Simulation summary

| Formula | Space group | Functional | Result |
|---|---|---|---|
| La2Rh4IrB4 | Fmmm | DFT (r2SCAN) | real relative permittivity (n² − k²) at 633 nm 2.0; imaginary relative permittivity (2nk) at 633 nm 21 |
| Zr4Co4Ge7 | I4/mmm | hybrid DFT (HSE06) | magnitude of the largest Co magnetic moment within atomic spheres 1.14 μ_B |